Calculated properties

tricopper silicide(111) slab (space group Pm-3m, cubic), Cu3Si-terminated, with Cu3Si beneath by r²SCAN → γ_surf 1.20 J m⁻²
half-Heusler PtSnTi(110) slab (space group F-43m, cubic), PtSnTi-terminated, with PtSnTi beneath by r²SCAN → γ_surf 1.85 J m⁻²
GeSc6Se2Te3(010) slab (space group C2/m, monoclinic), Sc2TeSe-terminated, with Sc2GeTe beneath by r²SCAN → γ_surf 0.79 J m⁻²
GeSc4Se3(100) slab (space group I4/mmm, tetragonal), GeSc4Se3-terminated, with GeSc4Se3 beneath by r²SCAN → γ_surf 0.61 J m⁻²
manganese(III) orthophosphate(010) slab (space group Pnma, orthorhombic), O-terminated, with MnPO2 beneath by r2SCAN+U → γ_surf 0.38 J m⁻²
Bi2O7Y2(101) slab (space group P2_1, monoclinic), terminated by 3 O, with Bi, BiO2, BiO, YO2, BiO, Y, YO2 and YO3 beneath by r²SCAN → γ_surf 0.68 J m⁻²
Te3Ti2(10-2) slab (space group P2_1/m, monoclinic), Te-terminated, with Te, Ti and Ti beneath by r2SCAN+rVV10 → γ_surf 0.53 J m⁻²
Cu2LaSi2(103) slab (space group I4/mmm, tetragonal), Cu-terminated, with Si beneath by r²SCAN → γ_surf 1.24 J m⁻²
Ag2Al7Sr3(0001) slab (space group R-3m, rhombohedral), terminated by half a layer of Al, with Sr beneath by r²SCAN → γ_surf 0.77 J m⁻²
Hg2ZnTe3 (space group Cc), (010) surface, ending in Te over HgZnTe by r2SCAN+rVV10 → γ_surf 0.34 J m⁻²
COZr6(10-10) slab (space group R32, rhombohedral), COZr6-terminated, with COZr6 beneath by r²SCAN → γ_surf 1.99 J m⁻²
La2OSc2Sn2(103) slab (space group I4/mmm, tetragonal), terminated by half a layer of ScO, with Sn beneath by r²SCAN → γ_surf 1.17 J m⁻²
N3Y4(0001) slab (space group R-3m, rhombohedral), Y-terminated, with N beneath by r2SCAN+rVV10 → γ_surf 1.42 J m⁻²
Hf2Ni3Si4 (space group Cmce), (001) surface, ending in half a plane of Ni over Si by r²SCAN → γ_surf 2.20 J m⁻²
CoO6Y3(010) slab (space group Cmc2_1, orthorhombic), terminated by 2 O, with O and 3 Y beneath by r2SCAN+U → γ_surf 1.79 J m⁻²
VCoSi (space group Pnma), (101) surface, ending in VSi over V by r²SCAN → γ_surf 2.67 J m⁻²
B2CsO6Ta(110) slab (space group Pmn2_1, orthorhombic), BO2-terminated, with 2 O beneath by r²SCAN → γ_surf 0.86 J m⁻²
BaAl2Se4 (space group Cccm), (011) surface, ending in 2 Se over BaAl2 by r2SCAN+rVV10 → γ_surf 0.35 J m⁻²
gadolinium scandium oxide(10-11) slab (space group P6_3/mmc, hexagonal), terminated by half a layer of Gd, with 2 O beneath by r²SCAN → γ_surf 1.26 J m⁻²
calcium zinc oxysulfide(11-20) slab (space group P6_3mc, hexagonal), CaZnOS-terminated, with CaZnOS beneath by r²SCAN → γ_surf 0.83 J m⁻²
SSe2(100) slab (space group C2, monoclinic), Se-terminated, with S beneath by r2SCAN+rVV10 → γ_surf 0.18 J m⁻²
LaCuGe2 (space group Cmcm), (001) surface, ending in LaCuGe2 over LaCuGe2 by r²SCAN → γ_surf 0.98 J m⁻²
As2CaMg2(0001) slab (space group P-3m1, trigonal), Mg-terminated, with As beneath by r²SCAN → γ_surf 0.71 J m⁻²
tetragonal strontium nickel tungstate(001) slab, terminated by half a layer of Sr2O2, with NiWO4 beneath by r2SCAN+U → γ_surf 1.39 J m⁻²
Ba4CaSr8(10-11) slab (space group R-3m, rhombohedral), Sr-terminated, with Ba, Sr, Sr, Ba, Sr and Ca beneath by r²SCAN → γ_surf 0.45 J m⁻²
Pd4Y3(14-50) slab (space group R-3, rhombohedral), YPd-terminated, with YPd2 beneath by r²SCAN → γ_surf 1.18 J m⁻²
SrCa19 (space group P4/mmm), (115) surface, ending in SrCa19 over SrCa19 by r²SCAN → γ_surf 0.50 J m⁻²
SnRuTe (space group P21/c), (100) surface, ending in Te over Ru by r²SCAN → γ_surf 1.02 J m⁻²
Cd4ZnO5 (space group R3m), (11-20) surface, ending in Cd4ZnO5 over Cd4ZnO5 by r²SCAN → γ_surf 0.79 J m⁻²
MgP2(101) slab (space group P4_32_12, tetragonal), terminated by Mg (out of MgP), with P (out of MgP) and P beneath by r²SCAN → γ_surf 0.82 J m⁻²
Sn3Yb(110) slab (space group Pm-3m, cubic), terminated by half a layer of Sn, with YbSn beneath by r²SCAN → γ_surf 0.64 J m⁻²
M'-type gadolinium orthotantalate(010) slab, terminated by 2 O, with Gd beneath by r²SCAN → γ_surf 0.81 J m⁻²